InGaSeTe [R3m] by PET-OMAD-S+D3(BJ) (machine-learned potential) -> elastic stiffness coefficient c44 15.77 GPa
SnPb4Ge5 [Imm2] by PET-OMat-S (machine-learned potential) -> volume per atom 33 Å³ per atom
Li2Fe2PAs [P4mm], +1% biaxial strain in the (110) plane by GGA-PBE -> near-Fermi-level density of states (DOS, window half-width ≈ 0.2 eV) 0.564 states/eV per atom
BaSb2 [No. 11] by WC -> calculated E_gap 0.0 eV
Cd3ZnPbSeTe4 [No. 21] by PET-OMat-S (machine-learned potential) (remark: without LO-TO splitting) -> highest optical phonon frequency at Γ 161 cm^-1
CoCuGe2 [No. 58] by RPBE -> volume per atom 15 Å³ per atom
Cu3PBi [No. 25] by WC (remark: doubtful: it includes the strain energy of another functional's geometry) -> formation enthalpy 0.1 eV per atom
CdZnSi2O6 [No. 146] by GGA-PBEsol -> conduction-band effective mass 0.32 mₑ